Simulation summary

1. non-crystalline In-Ga oxide of metal composition In:Ga = 2:1, O atom (bonded to 2 In and 1 Ga; 3.35 Å from the defect) at two interstitial H from a split H2 (charge 0; as one H on metal and a hydroxyl; the metals nearest to either H are In at 1.8 Å, Ga at 2.6 Å, In at 2.7 Å, In at 2.7 Å and In at 2.8 Å): LAK on r2SCAN geometries (remark: such values missed their lab check; a learned potential made the glass) quadrupole coupling C_Q of ¹⁷O 3.19 MHz
2. non-crystalline In-Zn oxide of metal composition In:Zn = 1:5, O atom (bonded to 4 Zn; 3.61 Å from the defect) at an O vacancy (charge 0; the missing O was bonded to 4 Zn; nearest metals Zn at 1.7 Å, Zn at 1.8 Å, Zn at 1.9 Å, Zn at 2.1 Å and Zn at 3.2 Å): r2SCAN (remark: such values missed their lab check; a learned potential made the glass; it may ionize in a larger cell) quadrupole coupling C_Q of ¹⁷O 2.51 MHz, field-gradient asymmetry η 0.52